Calculated properties

Crystal & System & Theory & Remark & Result \\
\hline
the aqueous cleavage of the In-N bond of In(OH)2(H2O)-NH2 (a cluster model of InN) by water & 3 further explicit waters, in pure water, hydrolysis & PBE0-D3(BJ)/SMD//B3LYP-D4 & this method missed its lab check; the metal has fewer neighbors than in many solids, so may react far more easily than its film; the metal may hold too few waters; ωB97M-V's barriers on metals are below measured ones & effective activation Gibbs energy at 25 °C (maximum rise above the lowest preceding minimum, reactants included) 37.5 kJ mol⁻¹; log10(k_Eyring/s⁻¹) per bond at 25 °C in pure water 6.2 \\
the aqueous cleavage of the Si-N bond of Si(OH)3-NH2 (a cluster model of silicon nitride) by HCl & 3 further explicit waters, etchant at 1 mol/L, its parts already together, associative path & ωB97M-V/SMD//B3LYP-D4 & this method missed its lab check; ωB97M-V's Si-N barriers are far below those from measured etch rates & effective activation Gibbs energy at 25 °C (maximum rise above the lowest preceding minimum, reactants included) 43.5 kJ mol⁻¹; log₁₀(k_TST/s⁻¹) per bond (25 °C, [preassociated etchant] = 1 M) 5.2 \\
F⁻-induced rupture of the Ge–Ge bond in the model SiGe cluster Ge(GeH3)(SiH3)(OH)-GeH3 in water & reactants plus 3 explicit H2O, etchant conc. 1 M, direct non-adduct route & ωB97M-V/SMD//B3LYP-D4 & this method missed its lab check; ωB97M-V's barriers for Ge and SiGe are far above those from measured etch rates & effective activation Gibbs energy at 25 °C (maximum rise above the lowest preceding minimum, reactants included) 132.2 kJ mol⁻¹; log10(k_Eyring/s⁻¹) per bond at 25 °C with 1 mol/L etchant -10.4; log10 of the dilute-limit bimolecular TST rate constant per bond in M⁻¹ s⁻¹ at 25 °C -10.4 \\
aqueous reaction In(OH)2(H2O)-OSi(OH)3 + F⁻ (In–O cleavage, In silicate cluster model) & plus 3 explicit H2O, etchant conc. 1 M, route beginning with attachment of the incoming group to the metal & ωB97M-V/C-PCM//B3LYP-D4 & this method missed its lab check; the metal has fewer neighbors than in many solids, so may react far more easily than its film; the metal may hold too few waters; ωB97M-V's barriers on metals are below measured ones; forms with a further bridge, which can be much lower, were left out & effective activation Gibbs energy at 25 °C (maximum rise above the lowest preceding minimum, reactants included) 34.2 kJ mol⁻¹; log10(k_Eyring/s⁻¹) per bond at 25 °C with 1 mol/L etchant 6.8 \\
cleavage of the Si–Ge bond by HCl in water for the Si(GeH3)(OH)2-GeH3 cluster model of SiGe & 3 additional explicit water molecules, 1 M preassociated etchant, direct pathway without adduct formation & r2SCAN-D4/SMD//B3LYP-D4 & this method missed its lab check; ωB97M-V's barriers for Ge and SiGe are far above those from measured etch rates & effective activation Gibbs energy at 25 °C (maximum rise above the lowest preceding minimum, reactants included) 96.8 kJ mol⁻¹; log₁₀(k_TST/s⁻¹) per bond (25 °C, [preassociated etchant] = 1 M) -4.2 \\
the aqueous cleavage of the Si-N bond of Si(NH2)2F-NH2 (a cluster model of silicon nitride) by OH⁻ & 3 further explicit waters, etchant at 1 mol/L, associative path & LC-ωPBE-D3(BJ)/SMD//B3LYP-D4 & this method missed its lab check; ωB97M-V's Si-N barriers are far below those from measured etch rates & effective activation Gibbs energy at 25 °C (maximum rise above the lowest preceding minimum, reactants included) 70.9 kJ mol⁻¹; log10(k_Eyring/s⁻¹) per bond at 25 °C with 1 mol/L etchant 0.4 \\
aqueous Si–O scission in a Si(OH)2F-OSiH3 cluster used to model SiO2 (H2O as the attacking species, ethylenediamine as the promoter) & 3 added explicit waters, c(etchant) = 1 mol/L, along the associative path & ωB97M-V/SMD//B3LYP-D4 & this method missed its lab check & effective activation Gibbs energy at 25 °C (maximum rise above the lowest preceding minimum, reactants included) 41.4 kJ mol⁻¹; log10(k_Eyring/s⁻¹) per bond at 25 °C with 1 mol/L etchant 5.5; log10 of the dilute-limit bimolecular TST rate constant per bond in M⁻¹ s⁻¹ at 25 °C 6.8 \\
aqueous oxidation of the Ge-Ge bond of GeH2(GeH3)-GeH3 (a cluster model of germanium) by H2O2 with HF & one-step oxidation mechanism, with 3 additional explicit waters, etchant as a preformed complex at 1 M & r2SCAN-D4/SMD//B3LYP-D4 & this method missed its lab check; B3LYP-D4 and ωB97M-V disagree, so the saddle may be misplaced; ωB97M-V's barriers for Ge and SiGe are far above those from measured etch rates & effective activation Gibbs energy at 25 °C (maximum rise above the lowest preceding minimum, reactants included) 107.5 kJ mol⁻¹; log₁₀(k_TST/s⁻¹) per bond (25 °C, [preassociated etchant] = 1 M) -6.0 \\
the aqueous cleavage of the In-O bond of [In(OH)3-OSi(OH)3]⁻ (a cluster model of a silicate of In) by H3PO4 & 3 further explicit waters, etchant at 1 mol/L, a path on which the metal first binds the new group & PBE0-D3(BJ)/SMD//B3LYP-D4 & this method missed its lab check; the metal has fewer neighbors than in many solids, so may react far more easily than its film; the metal may hold too few waters; ωB97M-V's barriers on metals are below measured ones; forms with a further bridge, which can be much lower, were left out & Gibbs free energy barrier at 25 °C (largest rise from the reactants or any preceding minimum, including off-path minima) 34.3 kJ mol⁻¹; log10(k_Eyring/s⁻¹) per bond at 25 °C with 1 mol/L etchant 6.8 \\
Si–O bond cleavage in Si(OSiH3)2(OH)-OH (a cluster model of SiO2) by F⁻ in aqueous solution & microsolvated by 3 extra waters, 1 mol/L etchant, associative route, not the most favorable path found & r2SCAN-D4/SMD//B3LYP-D4 & this method missed its lab check & effective activation Gibbs energy at 25 °C (maximum rise above the lowest preceding minimum, reactants included) 74.7 kJ mol⁻¹ \\
aqueous cleavage of the Hf-N bond of Hf(NH2)3-NHHf(NH2)3 (a cluster model of a nitrogen-rich nitride of Hf) by HF & plus 3 explicit H2O, etchant conc. 1 M, route beginning with attachment of the incoming group to the metal & LC-ωPBE-D3(BJ)/SMD//B3LYP-D4 & this method missed its lab check; the metal has fewer neighbors than in many solids, so may react far more easily than its film; the metal may hold too few waters; ωB97M-V's barriers on metals are below measured ones; forms with a further bridge, which can be much lower, were left out & Gibbs free energy barrier at 25 °C (largest rise from the reactants or any preceding minimum, including off-path minima) 53.6 kJ mol⁻¹; log10(k_Eyring/s⁻¹) per bond at 25 °C with 1 mol/L etchant 3.4 \\
the aqueous cleavage of the Si-C bond of Si(CH2SiH3)F2-CH2SiH3 (a cluster model of SiC or SiCO) by HF2⁻ & 3 further explicit waters, etchant at 1 mol/L, associative path & ωB97M-V/SMD//B3LYP-D4 & this method missed its lab check & effective activation Gibbs energy at 25 °C (maximum rise above the lowest preceding minimum, reactants included) 137.4 kJ mol⁻¹; log10(k_Eyring/s⁻¹) per bond at 25 °C with 1 mol/L etchant -11.3; log10 of the dilute-limit bimolecular TST rate constant per bond in M⁻¹ s⁻¹ at 25 °C -11.3 \\
aqueous cleavage of the B-O bond of B(OH)2-OSi(OH)3 (a cluster model of borosilicate glass) by HF with HCl & reactants plus 3 explicit H2O, preformed etchant complex conc. 1 M, associative mechanism & PBE0-D3(BJ)/SMD//B3LYP-D4 & this method missed its lab check & effective activation Gibbs energy at 25 °C (maximum rise above the lowest preceding minimum, reactants included) 36.5 kJ mol⁻¹; log₁₀(k_TST/s⁻¹) per bond (25 °C, [preassociated etchant] = 1 M) 6.4 \\
H3O⁺-assisted cleavage of the Si-N bond in SiH3-NHSiH3 (a model cluster for hydrogen-rich silicon nitride or polysilazane) by aqueous HF & reactants plus 3 explicit H2O, preformed etchant complex conc. 1 M, associative mechanism & PBE0-D3(BJ)/SMD//B3LYP-D4 & this method missed its lab check; ωB97M-V's Si-N barriers are far below those from measured etch rates & effective activation Gibbs energy at 25 °C (maximum rise above the lowest preceding minimum, reactants included) 31.9 kJ mol⁻¹; log₁₀(k_TST/s⁻¹) per bond (25 °C, [preassociated etchant] = 1 M) 7.2 \\
HF attack in water that cleaves the Si–O bond of Si(OH)3-OAs(OH)2 (a molecular model of arsenic-doped oxide) & 3 added explicit waters, c(etchant) = 1 mol/L, along the associative path & ωB97M-V/C-PCM//B3LYP-D4 & this method missed its lab check & effective activation Gibbs energy at 25 °C (maximum rise above the lowest preceding minimum, reactants included) 49.0 kJ mol⁻¹; log10(k_Eyring/s⁻¹) per bond at 25 °C with 1 mol/L etchant 4.2 \\
the aqueous cleavage of the Ga-N bond of Ga(OH)2(H2O)-NHGa(OH)2(H2O) (a cluster model of GaN) by H2PO4⁻ & 3 further explicit waters, etchant at 1 mol/L, a path on which the metal first binds the new group & ωB97M-V/SMD//B3LYP-D4 & this method missed its lab check; the metal has fewer neighbors than in many solids, so may react far more easily than its film; the metal may hold too few waters; ωB97M-V's barriers on metals are below measured ones; forms with a further bridge, which can be much lower, were left out & effective activation Gibbs energy at 25 °C (maximum rise above the lowest preceding minimum, reactants included) 56.9 kJ mol⁻¹; log10(k_Eyring/s⁻¹) per bond at 25 °C with 1 mol/L etchant 2.8 \\